orthorhombic ordered BaS0.2Se0.8 (space group Immm); DFT (PBEsol); transverse speed of sound in a polycrystal 2.164 km/s; elastic Debye temperature 220.2 K
monoclinic Ag2Ga (space group P2/m); MS0; volume 16 Å³/atom